First-principles data

Fe₃AlInSi₃ [P1̄], (001) plane strained biaxially by +1% by DFT (r2SCAN) => elastic strain energy 2.654 meV per atom, avg. in-plane stress (+ = tension) 3.336 GPa
Tl₃NbO₄ [I4̄2m] by BEEF-vdW => conduction-band effective mass 0.91 m₀
Ti2Zr2O [P4/mmm], +1.6% biaxial strain in the (110) plane by DFT (PBEsol) => mean density of states in a window of roughly ±0.2 eV centred on E_F 1.071 states/eV per atom, elastic strain energy 5.937 meV per atom, avg. in-plane stress (+ = tension) 3.883 GPa
Ca₂BaI₆ [P3̄1m], 1 GPa by DSH => calculated lowest direct band-gap energy E_dir 5.808 eV
LiFeO2 [I41/amd], spins up-down-up-down by DFT (LDA) => calculated band gap 0.00 eV
GaInPAs [Pmm2] by GW (G0W0@HSE06) => calculated lowest direct band-gap energy E_dir 1.361 eV
UCoAl [P6̄2m], (0001) plane strained biaxially by +0.75% by DFT (r2SCAN) (remark: doubtful: a reported test of magnetic order or of stability may not show what is said of it) => net spin moment 0.52 μ_B/atom
BaCeGe₂ [Cmcm] by DFT (PBEsol) => volumetric mass density 6.345 g/cm³, mean nearest-neighbour distance 2.891 Å, cell parameter a 4.510 Å, unit cell dimension b 14.81 Å, cell length c 6.626 Å, mean distance between the cerium site and the 8 closest atoms 3.134 Å
Co4Pd3Ni3 [P3m1] by HISS => mean density of states in a window of roughly ±0.2 eV centred on E_F 0.265 states/eV per atom, spin polarization near E_F -23.61 %, highest spin magnetic moment among all atomic sites 2.092 Bohr magnetons
NaBa₄Ta₃O₁₂ [Im3̄m] by HSEsol+SOC => calculated lowest direct band-gap energy E_dir 4.494 eV, m_h* (harmonic average over directions) 0.902 m₀
Ba₄SbAsBr₂ [I4̄m2] by DFT (LDA) => conduction-band effective mass 0.28 m₀
Ba2SrFe3O9 [P-3m1] by DFT (r2SCAN) => calculated band gap 0.00 eV
AgZrPd₂ [P6₃/mmc] by optPBE-vdW => bulk modulus B 133 GPa
W4BC [P2/c], +1.5% biaxial strain in the (100) plane by DFT (r2SCAN) => calculated band gap 0.00 eV
Co2Pd3Ni3 [Pmmm] by vdW-DF-cx => mean density of states in a window of roughly ±0.2 eV centred on E_F 1.506 states/eV per atom, spin polarization near E_F -77.99 %, highest spin magnetic moment among all atomic sites 1.832 Bohr magnetons
Ta₂CdBr₆ [C2/m] by SOGGA (remark: doubtful: it includes the strain energy of another functional's geometry) => ΔE_f -0.78 eV/atom